At the DFT (r2SCAN) level, Ge₂VBiS₅ (P3m1) shows a net magnetization of 0.22 μB/atom.

At the PBE+U level, MgTl2FeF6 (Cmmm) shows a net magnetization of 0.40 μB/atom.

According to vdW-DF-C09, CoNiI₄ (C2/m) (+3% biaxial strain parallel to (100)) has a net magnetization of 0.51 μB/atom.

At the DFT (PBE) level, La5Mn4AuAl15 (I4mm) shows a net magnetization of 0.56 μB/atom.

According to DFT (PBE), CaVSi₂ (Pnma) has a net magnetization of 0.00 μB/atom.

At the DFT (r2SCAN) level, WMoO₅ (C2/m) (C2/m ordering, 86% unlike pairs) shows a net magnetization of 0.18 μB/atom.

According to DFT (r2SCAN), RuCo (R-3m) (remark: not the ground state) has a net magnetization of 1.41 μB/atom.

At the r²SCAN+rVV10 level, Ir₃Co₇ (P3m1) (10 GPa) shows a net magnetization of 1.35 μB/atom.